Calculated properties

| compound | symmetry | case | method | remark | result |
|---|---|---|---|---|---|
| α-alumina | R3̄c | point defect Alᵢ, minimum-energy configuration at every charge state | hybrid DFT (HSE06) | not checked against measurements | change in defect formation energy at -1.5% volumetric strain under hydrostatic deformation, charge state +3, Fermi level at the VBM 319 meV; change in defect formation energy at +1.5% volumetric strain under hydrostatic deformation, charge state +3, Fermi level at the VBM -312 meV; formation enthalpy change of the defect in charge state +3 with -2% equibiaxial strain in the (001) plane, Fermi energy at the valence-band edge 428 meV; formation enthalpy change of the defect in charge state +3 with +2% equibiaxial strain in the (001) plane, Fermi energy at the valence-band edge 275 meV; ΔE^f (q = +3, E_F = E_v, σ ∥ [100], ε = -1%) 74 meV; ΔE^f (q = +3, E_F = E_v, σ ∥ [100], ε = +1%) 45 meV |
| diamond cubic silicon | Fd3̄m | point defect Se(Si), minimum-energy configuration at every charge state | hybrid DFT (HSE06) | - | change in defect formation energy at -1.5% volumetric strain under hydrostatic deformation, charge state 0 35 meV; change in defect formation energy at +1.5% volumetric strain under hydrostatic deformation, charge state 0 -38 meV; E_form(ε_biax = -2%) − E_form(ε_biax = 0), (001) plane, q = 0 4 meV; E_form(ε_biax = +2%) − E_form(ε_biax = 0), (001) plane, q = 0 -120 meV; ΔE_f (q = 0) at -1% strain under uniaxial stress along [110] 3 meV; ΔE_f (q = 0) at +1% strain under uniaxial stress along [110] -29 meV |